Q: What does r2SCAN+rVV10 give for a surface Ti atom (bonded to 5 N, and to N of the adsorbate; 0.1 Å below the adsorbate-free surface's top heavy atom) beside intact adsorbed SiMe3(NMe2) on bare (100) face of TiN (0.86 nm⁻² coverage)?
A: The length of the shortest titanium–nitrogen bond is 2.08 Å, the maximum Ti–N bond length is 2.13 Å and the interatomic distance of the Ti-N bond (substrate to adsorbate) is 2.53 Å.

Q: What does r2SCAN+rVV10 give for a (001)-oriented SrMoO$_{3}$/P4mm-BaTiO$_{3}$/SrMoO$_{3}$ heterostructure with MoO$_{2}$-terminated electrodes under short-circuit boundary conditions (17 cation layers, BaO-terminated, cubic perovskite SrMoO$_{3}$ strained to match the film, abrupt interfaces, single domain) (remark: the same calculation in HSE06 missed its lab check; carriers spilled into the film in r2SCAN+rVV10, so barriers and fields reflect a pinned band edge, not the interface)?
A: The Φ$_{n}$ (P pointing away from the interface) is 0.23 eV, the electron injection barrier at the electrode to which the polarization points is -0.33 eV, the p-type SBH (polarization away from the interface) is 1.98 eV and the hole barrier Φ$_{h}$ at the interface with positive bound polarization charge is 2.54 eV.

Task: estimate the transition-state theory on optB88-vdW//r2SCAN+rVV10 (no better than guessing on published processes) result for the initial uptake of RuO4 with no inhibitor on bare Ru(0001) versus α-cristobalite SiO2(101) with 4.9 single silanols per nm² (precursor at 10 Pa) (remark: r2SCAN+rVV10 missed its lab check on sticking probabilities; first steps on ideal surfaces, not a film's selectivity; the limits are for a further step that takes 1 s or no time; this approach missed its lab check on selectivity; uptake on Ru(0001) may be too high).
Answer: lower limit of log10 of the uptake rate on Ru(0001) over that on hydroxylated cristobalite (150 °C) 12.8, lower limit of log10 of the uptake rate on Ru(0001) over that on hydroxylated cristobalite (250 °C) 11.0, lower limit of log10 of the uptake rate on Ru(0001) over that on hydroxylated cristobalite (350 °C) 9.7, upper limit of log10 of the uptake rate on Ru(0001) over that on hydroxylated cristobalite (150 °C) 23.3, upper limit of log10 of the uptake rate on Ru(0001) over that on hydroxylated cristobalite (250 °C) 22.0 and upper limit of log10 of the uptake rate on Ru(0001) over that on hydroxylated cristobalite (350 °C) 21.1

Task: estimate the transition-state theory on CCSD(T)//PBE0-D3(BJ) result for the gas-phase reaction Li(dmap) + H2O → Li(OH) + Hdmap (dmap: 1-dimethylamino-2-propoxo) (remark: not checked against measurements; the saddle lies below the separated products; the reactants first form a complex; the barrier from the reactants' complex may be much higher).
Answer: base-10 logarithm of the per-molecule reaction rate in s⁻¹ at 200 °C and p(co-reactant) = 100 Pa 2.4, base-10 logarithm of the per-molecule reaction rate in s⁻¹ at 300 °C and p(co-reactant) = 100 Pa 3.2 and base-10 logarithm of the per-molecule reaction rate in s⁻¹ at 400 °C and p(co-reactant) = 100 Pa 3.8

Q: What does r²SCAN give for a boron dopant on a silicon site in beta-Si$_{3}$N$_{4}$?
A: The Bader charge of the B atom in charge state 0 is 2.27 e and the Bader charge of the B atom in charge state -1 is 2.29 e.

Task: estimate the r²SCAN result for a Zn atom (bonded to 3 O and 1 H; to 4 O without the defect; 1.88 Å from the defect) at an O vacancy holding two H (charge 0; as two H on metals; the missing O was bonded to 2 In, 1 Ga and 1 Zn; nearest metals In at 2.0 Å, Ga at 2.3 Å, In at 2.5 Å, Zn at 2.5 Å and Zn at 3.4 Å) in InGaZnO$_{4}$ (amorphous, low density, 4.75 g/cm³) (remark: such values missed their lab check; a learned potential made the glass).
Answer: C_Q (e²qQ/h) of ⁶⁷Zn 31.2 MHz and EFG asymmetry parameter η 0.68

Task: estimate the optB88-vdW//rev-vdW-DF2 result for the reaction SiI3CH3* → SiI2CH3* + I* on Si-terminated ZrSi2(021) (axes c < a < b) (remark: the same calculation in rev-vdW-DF2 missed its lab check).
Answer: energy barrier for the surface reaction from the adsorbed initial state 0.12 eV and transition-state level on the energy profile, with the gas-phase reactant as zero -0.75 eV

Q: What does r²SCAN give for Te on Ru's site at the coherent twin boundary on (111) in Ru (Fm-3m, cubic) (remark: this method missed its lab check; the reference site may not be converged)?
A: The change in fault energy per 1% of sites, estimated for a dilute random solid solution is 25.3 mJ/m².

Task: estimate the HSE result for H_i in a-In-Ga-Zn-O (In:Ga:Zn = 4:1:1) (N = 174 atoms, sample 2) (remark: a learned potential made the glass; not checked against measurements; the RPA puts such levels lower in energy).
Answer: (+1/-1) transition level below the conduction band minimum (most stable site for each charge state, hydride only for charge -1) -1.03 eV and depth of the thermodynamic transition level ε(+1/-1) below the CBM, using the most stable site for each charge -0.80 eV

Q: What does harmonic transition-state theory on rev-vdW-DF2 give for SiN(CH$_{3}$)$_{2}$_ads + H_ads -> HN(CH$_{3}$)$_{2}$_ads + Si_ads on t-MoSi$_{2}$(112) (Si-terminated) (remark: this method missed its lab check on barriers; the saddle is only one stage's, and another may be higher; DFT didn't follow the whole path)?
A: The log10 k$_{fwd}$ (s⁻¹ per site, unit coverages) at 200 °C is 2.1, the log10 k$_{fwd}$ (s⁻¹ per site, unit coverages) at 300 °C is 4.1, the log10 k$_{fwd}$ (s⁻¹ per site, unit coverages) at 400 °C is 5.4 and the log10 of the reverse rate constant in s⁻¹ at 300 °C, per site at unit coverages is 3.9.

Q: What does HSE give for a silver dopant on a hafnium site in monoclinic HfO$_{2}$ (P2$_{1}$/c, monoclinic) (total magnetic moment 1 μB for q = +2 and 0 μB for q = +1, metastable configuration at q = +1) (remark: such energies were too low in their lab check)?
A: The classical (Franck-Condon) emission energy for radiative electron capture at charge +2 is 4.33 eV.

Q: What does r²SCAN give for Cu (Fm-3m) (under a constant hydrostatic pressure of 4 GPa, in tension along [111], other stresses relaxed, stress and strain counted from the hydrostatic state) (remark: past the first instability in r2SCAN)?
A: The tensile Cauchy stress σ at a strain of 22.5% is 27.7 GPa, the tensile Cauchy stress σ at a strain of 25% is 27.7 GPa, the tensile Cauchy stress σ at a strain of 27.5% is 27.4 GPa and the tensile Cauchy stress σ at a strain of 30% is 26.5 GPa.

Q: What does HSE give for LaPtSi$_{2}$ (Cmcm, orthorhombic) (r2SCAN-relaxed structure, c < a < b)?
A: The ⟨v$_{F}$⟩ is 8.34 ×10⁵ m/s.

Task: estimate the PBE0-D3(BJ)//ωB97X-D3(BJ) result for the gas-phase ion-pair formation e⁻ + Sb(NH2)2 → Sb(NH2)⁺ + NH2⁻ + e⁻ (remark: not checked against measurements).
Answer: E$_{th}$ (thermochemical, 0 K) 9.38 eV

Q: What does RPBE give for the coincidence interface of B20 CoSi(001) with Ru(0001) (5:15 coincidence cell, rotation angle 11.6°, Ru strained by 2.5% and -1.4%) (remark: the same calculation in r2SCAN missed its lab check; an idealized interface; the interface was relaxed in a higher electronic state; its electronic or magnetic state is unsure)?
A: The adhesion work is 3.06 J/m².

Task: estimate the r2SCAN+rVV10 result for Ce-substituted Pca2₁ Hf$_{0.5}$Zr$_{0.5}$O$_{2}$, 18.8% of cation sites (cell and ions relaxed to zero stress, single Hf$_{13}$Zr$_{13}$Ce$_{6}$O$_{64}$ SQS cell).
Answer: unit-cell parameter a 5.302 Å, lattice parameter b 5.128 Å and unit-cell parameter c 5.149 Å